[r²SCAN] orthorhombic BS6Sc3 (Cmc21): nearest neighbours (B–S) = 1.93 Å, nearest neighbours (Sc–S) = 2.51 Å
[r2SCAN+rVV10] monoclinic In3Sm2Te6Tm (C2/m): nearest neighbours (Tm–Te) = 3.05 Å, nearest neighbours (Sm–Te) = 3.13 Å, nearest neighbours (In–Te) = 3.35 Å